Computed values

α-Ga2O3 (R-3c) with Sn on 1.56% of the Ga sites (6.5×10²⁰ cm⁻³), periodic array of neutral dopants, at the undoped r2SCAN lattice, no spin-orbit coupling by DFT-r2SCAN (remark: not checked against measurements) -> zone-folding-corrected Fermi velocity ratio v_F(doped)/v_F(undoped band) 0.99, fraction of spectral weight remaining in the unfolded band at the Fermi surface (FS) 96 %, projection of the band onto Sn atoms at the Fermi surface 3.2 %, pre-doping band weight on the replaced atom at E_F 0.8 %
MgZnO₂ (Pmc21) with Zr replacing 6.25% of the Mg atoms, i.e. 1.3×10²¹ Zr atoms per cm³, non-SOC calculation, ordered alloy host at its undoped r2SCAN lattice constants, periodic neutral impurity array by LAK on r2SCAN geometries (remark: not checked against measurements) -> zone-folding-corrected Fermi velocity ratio v_F(doped)/v_F(undoped band) 0.97, fraction of spectral weight remaining in the unfolded band at the Fermi surface (FS) 93 %, projection of the band onto Zr atoms at the Fermi surface 2.6 %, pre-doping band weight on the replaced atom at E_F 0.6 %
anatase TiO₂ (I41/amd) doped with F on 3.12% of the O sites (1.8×10²¹ cm⁻³), periodic dopants in charge state q = 0, undoped lattice parameters from r2SCAN, w/o SOC by DFT-r2SCAN (remark: not checked against measurements) -> zone-folding-corrected Fermi velocity ratio v_F(doped)/v_F(undoped band) 0.95, fraction of spectral weight remaining in the unfolded band at the Fermi surface (FS) 97 %, projection of the band onto F atoms at the Fermi surface 0.1 %, pre-doping band weight on the replaced atom at E_F 0.1 %
2H-MoS₂ (P63/mmc) substitutionally doped with oxygen to 3.7×10²⁰ cm⁻³ (1% of the sulfur sites), non-SOC calculation, bulk layered phase, ordered array of charge-neutral dopants, undoped lattice constants from r2SCAN+rVV10 by r2SCAN on r2SCAN+rVV10 geometries (remark: not checked against measurements) -> folding-corrected conduction band slope dE/dk relative to the undoped band's, at the energy one electron per dopant would fill up to 0.97, spectral weight of the unfolded conduction band at the hypothetical E_F for n = N_dopant 98 %, projection of the conduction band onto O atoms at the Fermi energy for one electron per dopant atom 0.2 %, fraction of the conduction band on the replaced host atom prior to doping, at the filling level for one electron per dopant 0.3 %
In-substituted ZnSe (F-43m, 1.56% In occupancy on the Zn site, 3.4×10²⁰ cm⁻³), periodic dopants in charge state q = 0, undoped lattice parameters from r2SCAN, w/o SOC by TASK on r2SCAN geometries (remark: not checked against measurements; its carriers are neither clearly free nor bound) -> folding-corrected conduction band slope dE/dk relative to the undoped band's, at the energy one electron per dopant would fill up to 0.90, spectral weight of the unfolded conduction band at the hypothetical E_F for n = N_dopant 78 %, projection of the conduction band onto In atoms at the Fermi energy for one electron per dopant atom 8.9 %, fraction of the conduction band on the replaced host atom prior to doping, at the filling level for one electron per dopant 0.7 %
Si-doped BAs (F-43m, 6.25% of B sites substituted, 2.3×10²¹ cm⁻³), periodic dopants in charge state q = 0, undoped lattice parameters from r2SCAN, w/o SOC by TASK on r2SCAN geometries (remark: not checked against measurements) -> zone-folding-corrected Fermi velocity ratio v_F(doped)/v_F(undoped band) 0.99, fraction of spectral weight remaining in the unfolded band at the Fermi surface (FS) 97 %, projection of the band onto Si atoms at the Fermi surface 6.5 %, pre-doping band weight on the replaced atom at E_F 2.8 %
AlP (F-43m) with Be on 6.25% of the Al sites (1.5×10²¹ cm⁻³), periodic array of neutral dopants, at the undoped r2SCAN lattice, no spin-orbit coupling by LAK on r2SCAN geometries (remark: not checked against measurements) -> zone-folding-corrected Fermi velocity ratio v_F(doped)/v_F(undoped band) 1.01, fraction of spectral weight remaining in the unfolded band at the Fermi surface (FS) 90 %, projection of the band onto Be atoms at the Fermi surface 2.6 %, pre-doping band weight on the replaced atom at E_F 1.1 %
2H-MoTe₂ (P63/mmc) substitutionally doped with oxygen to 2.6×10²⁰ cm⁻³ (1% of the tellurium sites), non-SOC calculation, bulk layered phase, ordered array of charge-neutral dopants, undoped lattice constants from r2SCAN+rVV10 by r2SCAN on r2SCAN+rVV10 geometries (remark: not checked against measurements) -> folding-corrected conduction band slope dE/dk relative to the undoped band's, at the energy one electron per dopant would fill up to 0.93, spectral weight of the unfolded conduction band at the hypothetical E_F for n = N_dopant 96 %, projection of the conduction band onto O atoms at the Fermi energy for one electron per dopant atom 0.7 %, fraction of the conduction band on the replaced host atom prior to doping, at the filling level for one electron per dopant 0.2 %
MgZnO2 (Pmc21) with F on 1.56% of the O sites (6.6×10²⁰ cm⁻³), ordered alloy, periodic array of neutral dopants, site beside 2 Mg and 2 Zn, at the undoped r2SCAN lattice, site symmetry m, no spin-orbit coupling by TASK on r2SCAN geometries (remark: not checked against measurements; another form is close in energy, and other methods may prefer it) -> zone-folding-corrected Fermi velocity ratio v_F(doped)/v_F(undoped band) 0.99, fraction of spectral weight remaining in the unfolded band at the Fermi surface (FS) 98 %, projection of the band onto F atoms at the Fermi surface 0.8 %, pre-doping band weight on the replaced atom at E_F 1.0 %
γ-InSe (R3m) with Zn on 2% of the In sites (3.4×10²⁰ cm⁻³), bulk layered crystal, periodic array of neutral dopants, site beside 3 Se and 1 In (in its layer's lower half, along z), at the undoped r2SCAN+rVV10 lattice, site symmetry 3m, no spin-orbit coupling by r2SCAN on r2SCAN+rVV10 geometries (remark: not checked against measurements; another form is close in energy, and other methods may prefer it) -> zone-folding-corrected Fermi velocity ratio v_F(doped)/v_F(undoped band) 0.98, fraction of spectral weight remaining in the unfolded band at the Fermi surface (FS) 83 %, projection of the band onto Zn atoms at the Fermi surface 2.6 %, pre-doping band weight on the replaced atom at E_F 0.6 %
Bi-substituted Si₃Ge (P-4m2, 3.12% of Ge atoms replaced, dopant density 3.8×10²⁰ cm⁻³), non-SOC calculation, ordered alloy host at its undoped r2SCAN lattice constants, periodic neutral impurity array by HSE06 on r2SCAN geometries (remark: not checked against measurements) -> zone-folding-corrected Fermi velocity ratio v_F(doped)/v_F(undoped band) 1.05, fraction of spectral weight remaining in the unfolded band at the Fermi surface (FS) 88 %, projection of the band onto Bi atoms at the Fermi surface 6.8 %, pre-doping band weight on the replaced atom at E_F 1.3 %
GaN (P63mc) with Cl on 2.78% of the N sites (1.2×10²¹ cm⁻³), periodic array of neutral dopants, at the undoped r2SCAN lattice, no spin-orbit coupling by DFT-r2SCAN (remark: not checked against measurements) -> zone-folding-corrected Fermi velocity ratio v_F(doped)/v_F(undoped band) 0.94, fraction of spectral weight remaining in the unfolded band at the Fermi surface (FS) 80 %, projection of the band onto Cl atoms at the Fermi surface 0.7 %, pre-doping band weight on the replaced atom at E_F 1.8 %
Sb_Ge-doped rutile-type GeO₂ (P42/mnm) at 4.17% Ge-site occupancy (1.5×10^21 cm^-3), periodic dopants in charge state q = 0, undoped lattice parameters from r2SCAN, w/o SOC by LAK on r2SCAN geometries (remark: not checked against measurements) -> zone-folding-corrected Fermi velocity ratio v_F(doped)/v_F(undoped band) 1.02, fraction of spectral weight remaining in the unfolded band at the Fermi surface (FS) 92 %, projection of the band onto Sb atoms at the Fermi surface 8.9 %, pre-doping band weight on the replaced atom at E_F 2.4 %
R3m InGaZnO₄ with 11.1% of the Zn atoms replaced by Ge (1.4×10²¹ cm⁻³), crystalline, Ga and Zn in distinct layers, ordered neutral dopants, lattice constants fixed at pristine r2SCAN values, dopant site symmetry m, SOC neglected by TASK on r2SCAN geometries (remark: not checked against measurements) -> zone-folding-corrected Fermi velocity ratio v_F(doped)/v_F(undoped band) 1.06, fraction of spectral weight remaining in the unfolded band at the Fermi surface (FS) 92 %, projection of the band onto Ge atoms at the Fermi surface 3.7 %, pre-doping band weight on the replaced atom at E_F 1.1 %
BAs (F-43m) with Be on 6.25% of the B sites (2.3×10²¹ cm⁻³), periodic array of neutral dopants, at the undoped r2SCAN lattice, no spin-orbit coupling by HSE06 on r2SCAN geometries (remark: not checked against measurements) -> zone-folding-corrected Fermi velocity ratio v_F(doped)/v_F(undoped band) 1, fraction of spectral weight remaining in the unfolded band at the Fermi surface (FS) 84 %, projection of the band onto Be atoms at the Fermi surface 5.3 %, pre-doping band weight on the replaced atom at E_F 2.8 %
Ge-substituted AlAs (F-43m, 3.12% Ge occupancy on the Al site, 6.8×10²⁰ cm⁻³), periodic dopants in charge state q = 0, undoped lattice parameters from r2SCAN, w/o SOC by DFT-r2SCAN (remark: not checked against measurements) -> folding-corrected conduction band slope dE/dk relative to the undoped band's, at the energy one electron per dopant would fill up to 0.97, spectral weight of the unfolded conduction band at the hypothetical E_F for n = N_dopant 83 %, projection of the conduction band onto Ge atoms at the Fermi energy for one electron per dopant atom 8.8 %, fraction of the conduction band on the replaced host atom prior to doping, at the filling level for one electron per dopant 1.8 %
Ge-substituted BP (F-43m, 1.56% Ge occupancy on the B site, 6.7×10²⁰ cm⁻³), periodic dopants in charge state q = 0, undoped lattice parameters from r2SCAN, w/o SOC by DFT-r2SCAN (remark: not checked against measurements) -> zone-folding-corrected Fermi velocity ratio v_F(doped)/v_F(undoped band) 1, fraction of spectral weight remaining in the unfolded band at the Fermi surface (FS) 88 %, projection of the band onto Ge atoms at the Fermi surface 4.1 %, pre-doping band weight on the replaced atom at E_F 0.6 %
Al-doped MgZnO₂ (Pmc2₁) with 3.12% of the Zn sites replaced by Al (6.6×10²⁰ cm⁻³), non-SOC calculation, ordered alloy host at its undoped r2SCAN lattice constants, periodic neutral impurity array by LAK on r2SCAN geometries (remark: not checked against measurements) -> zone-folding-corrected Fermi velocity ratio v_F(doped)/v_F(undoped band) 1, fraction of spectral weight remaining in the unfolded band at the Fermi surface (FS) 99 %, projection of the band onto Al atoms at the Fermi surface 0.5 %, pre-doping band weight on the replaced atom at E_F 1.0 %
Zn₂SnO₄ (P₄₁₂₂) doped to 1.5×10²¹ cm⁻³ with F on the O sublattice (3.12% of sites), supercell with periodic neutral dopants, first shell 3 Zn and 1 Sn, lattice vectors of the undoped host (r2SCAN), local symmetry 1, scalar-relativistic (no SOC) by LAK on r2SCAN geometries (remark: not checked against measurements; another form is close in energy, and other methods may prefer it) -> zone-folding-corrected Fermi velocity ratio v_F(doped)/v_F(undoped band) 0.99, fraction of spectral weight remaining in the unfolded band at the Fermi surface (FS) 98 %, projection of the band onto F atoms at the Fermi surface 1.2 %, pre-doping band weight on the replaced atom at E_F 1.6 %
Te-doped BP (F-43m, 3.12% of P sites substituted, 1.3×10²¹ cm⁻³), periodic dopants in charge state q = 0, undoped lattice parameters from r2SCAN, w/o SOC by LAK on r2SCAN geometries (remark: not checked against measurements) -> zone-folding-corrected Fermi velocity ratio v_F(doped)/v_F(undoped band) 0.99, fraction of spectral weight remaining in the unfolded band at the Fermi surface (FS) 97 %, projection of the band onto Te atoms at the Fermi surface 5.8 %, pre-doping band weight on the replaced atom at E_F 2.0 %
O-substituted AlAs (F-43m, 3.12% O occupancy on the As site, 6.8×10²⁰ cm⁻³), ordered neutral dopants, r2SCAN lattice parameters of the pristine host, site symmetry 3m, spin-orbit coupling neglected by HSE06 on r2SCAN geometries (remark: not checked against measurements) -> folding-corrected conduction band slope dE/dk relative to the undoped band's, at the energy one electron per dopant would fill up to 0.87, spectral weight of the unfolded conduction band at the hypothetical E_F for n = N_dopant 72 %, projection of the conduction band onto O atoms at the Fermi energy for one electron per dopant atom 1.5 %, fraction of the conduction band on the replaced host atom prior to doping, at the filling level for one electron per dopant 1.3 %
InP (F-43m) with Tl on 3.12% of the In sites (6.1×10²⁰ cm⁻³), periodic array of neutral dopants, at the undoped r2SCAN+rVV10 lattice, no spin-orbit coupling by TASK on r2SCAN geometries (remark: not checked against measurements) -> folding-corrected conduction band slope dE/dk relative to the undoped band's, at the energy one electron per dopant would fill up to 1, spectral weight of the unfolded conduction band at the hypothetical E_F for n = N_dopant 96 %, projection of the conduction band onto Tl atoms at the Fermi energy for one electron per dopant atom 7.0 %, fraction of the conduction band on the replaced host atom prior to doping, at the filling level for one electron per dopant 1.7 %
3C-SiC (F-43m) containing 3.0×10²¹ cm⁻³ of substitutional Se_C (6.25% of the C sublattice), periodic dopants in charge state q = 0, undoped lattice parameters from r2SCAN, w/o SOC by LAK on r2SCAN geometries (remark: not checked against measurements) -> zone-folding-corrected Fermi velocity ratio v_F(doped)/v_F(undoped band) 1.04, fraction of spectral weight remaining in the unfolded band at the Fermi surface (FS) 71 %, projection of the band onto Se atoms at the Fermi surface 5.3 %, pre-doping band weight on the replaced atom at E_F 1.3 %
3C-SiC (space group F-43m) with 1.56% of the C atoms replaced by Se (7.6×10²⁰ cm⁻³), periodic dopants in charge state q = 0, undoped lattice parameters from r2SCAN, w/o SOC by DFT-r2SCAN (remark: not checked against measurements) -> zone-folding-corrected Fermi velocity ratio v_F(doped)/v_F(undoped band) 1, fraction of spectral weight remaining in the unfolded band at the Fermi surface (FS) 78 %, projection of the band onto Se atoms at the Fermi surface 2.8 %, pre-doping band weight on the replaced atom at E_F 0.4 %
2H-MoTe₂ (P63/mmc) substitutionally doped with niobium to 5.4×10²⁰ cm⁻³ (4.17% of the molybdenum sites), non-SOC calculation, bulk layered phase, ordered array of charge-neutral dopants, undoped lattice constants from r2SCAN+rVV10 by HSE06 on r2SCAN+rVV10 geometries (remark: not checked against measurements) -> zone-folding-corrected Fermi velocity ratio v_F(doped)/v_F(undoped band) 0.98, fraction of spectral weight remaining in the unfolded band at the Fermi surface (FS) 84 %, projection of the band onto Nb atoms at the Fermi surface 4.9 %, pre-doping band weight on the replaced atom at E_F 2.9 %
Sc-substituted R3m InGaZnO₄ (Ga-site fraction 6.25%, dopant density 7.7×10²⁰ cm⁻³), Ga and Zn on separate crystal planes, periodically arranged neutral dopants, cell fixed to the undoped r2SCAN one, spin-orbit interaction omitted by LAK on r2SCAN geometries (remark: not checked against measurements) -> folding-corrected conduction band slope dE/dk relative to the undoped band's, at the energy one electron per dopant would fill up to 0.98, spectral weight of the unfolded conduction band at the hypothetical E_F for n = N_dopant 98 %, projection of the conduction band onto Sc atoms at the Fermi energy for one electron per dopant atom 0.4 %, fraction of the conduction band on the replaced host atom prior to doping, at the filling level for one electron per dopant 1.0 %
Ga-substituted InSb (F-43m, 3.12% Ga occupancy on the In site, 4.5×10²⁰ cm⁻³), periodic dopant array, charge state q = 0, cell fixed to the undoped r2SCAN+rVV10 lattice, no SOC by DFT-r2SCAN (remark: not checked against measurements) -> folding-corrected conduction band slope dE/dk relative to the undoped band's, at the energy one electron per dopant would fill up to 1, spectral weight of the unfolded conduction band at the hypothetical E_F for n = N_dopant 99 %, projection of the conduction band onto Ga atoms at the Fermi energy for one electron per dopant atom 2.7 %, fraction of the conduction band on the replaced host atom prior to doping, at the filling level for one electron per dopant 1.8 %
Zn₂SnO₄ (P₄₁₂₂) doped to 1.5×10²¹ cm⁻³ with Sb on the Zn sublattice (6.25% of sites), neutral dopant in a periodic supercell, site coordinated by 4 O, undoped r2SCAN lattice parameters, site symmetry 2, without SOC by DFT-r2SCAN (remark: not checked against measurements) -> zone-folding-corrected Fermi velocity ratio v_F(doped)/v_F(undoped band) 0.87, fraction of spectral weight remaining in the unfolded band at the Fermi surface (FS) 79 %, projection of the band onto Sb atoms at the Fermi surface 6.0 %, pre-doping band weight on the replaced atom at E_F 1.9 %
Mg-substituted InSb (F-43m, 6.25% Mg occupancy on the In site, 9.0×10²⁰ cm⁻³), periodic dopant array, charge state q = 0, cell fixed to the undoped r2SCAN+rVV10 lattice, no SOC by LAK on r2SCAN geometries (remark: not checked against measurements) -> zone-folding-corrected Fermi velocity ratio v_F(doped)/v_F(undoped band) 0.95, fraction of spectral weight remaining in the unfolded band at the Fermi surface (FS) 96 %, projection of the band onto Mg atoms at the Fermi surface 0.6 %, pre-doping band weight on the replaced atom at E_F 1.4 %
Ge-substituted InSb (F-43m, 6.25% Ge occupancy on the Sb site, 9.0×10²⁰ cm⁻³), periodic dopant array, charge state q = 0, cell fixed to the undoped r2SCAN+rVV10 lattice, no SOC by HSE06 on r2SCAN geometries (remark: not checked against measurements) -> zone-folding-corrected Fermi velocity ratio v_F(doped)/v_F(undoped band) 1.02, fraction of spectral weight remaining in the unfolded band at the Fermi surface (FS) 95 %, projection of the band onto Ge atoms at the Fermi surface 5.6 %, pre-doping band weight on the replaced atom at E_F 4.9 %
Si-substituted GaP (F-43m, 3.12% Si occupancy on the P site, 7.7×10²⁰ cm⁻³), periodic dopants in charge state q = 0, undoped lattice parameters from r2SCAN, w/o SOC by DFT-r2SCAN (remark: not checked against measurements) -> zone-folding-corrected Fermi velocity ratio v_F(doped)/v_F(undoped band) 0.99, fraction of spectral weight remaining in the unfolded band at the Fermi surface (FS) 80 %, projection of the band onto Si atoms at the Fermi surface 7.0 %, pre-doping band weight on the replaced atom at E_F 2.3 %
selenium-doped c-BN (F-43m) (Se on 1.56% of N sites, 1.3×10²¹ Se atoms per cm³), periodic dopants in charge state q = 0, undoped lattice parameters from r2SCAN, w/o SOC by LAK on r2SCAN geometries (remark: not checked against measurements) -> zone-folding-corrected Fermi velocity ratio v_F(doped)/v_F(undoped band) 0.98, fraction of spectral weight remaining in the unfolded band at the Fermi surface (FS) 90 %, projection of the band onto Se atoms at the Fermi surface 4.3 %, pre-doping band weight on the replaced atom at E_F 0.6 %